Simulation summary

PBE+U run on triclinic Ba4EuN6Ti2 (space group P-1) finished: maximum site-projected spin moment = 6.700 μ_B